Computed values

When substitutional In on the Ge site (site 1 of 2) in ordered Ge0.25Si0.75 (P-4m2, tetragonal) (1 of 12 replaced) is calculated with HSE (remark: doubtful: the cell isn't fully relaxed), the calculated maximum gap around the Fermi energy is 0.511 eV and the calculated HOMO-LUMO gap is 0.000 eV.